3C-silicon carbide, Cr interstitial defect, defect conc. 1E20/cm3, q = +1, 5 unpaired e⁻, excl. free-carrier scattering by PBEsol (partly with r²SCAN force constants) + T-matrix and Boltzmann transport (remark: the same calculation in r2SCAN missed its lab check on dopants that give free carriers; the defect's scattering is probably a little low; leaves out scattering by the defect's spin or reorientation) -> mean phonon-defect scattering rate from the force-constant change alone (2 THz) 0.12 ns⁻¹, mean phonon-defect scattering rate from the force-constant change alone (3 THz) 0.68 ns⁻¹, mean phonon-defect scattering rate from the force-constant change alone (4 THz) 2.4 ns⁻¹, mean phonon-defect scattering rate from the force-constant change alone (6 THz) 15 ns⁻¹, mean phonon-defect scattering rate from the force-constant change alone (8 THz) 86 ns⁻¹, mean phonon-defect scattering rate from the force-constant change alone (12 THz) 150 ns⁻¹
indium gallium zinc oxide in R3m, substitutional Er impurity at the In site, ordered host, 1×10²⁰ defects per cm³ in charge state 0 by PBEsol (partly with r²SCAN force constants) + T-matrix and Boltzmann transport (remark: the same calculation in r2SCAN missed its lab check; the real, disordered material conducts heat much less well) -> mean phonon-defect scattering rate from the force-constant change alone (2 THz) 0.90 ns⁻¹, mean phonon-defect scattering rate from the force-constant change alone (3 THz) 9.3 ns⁻¹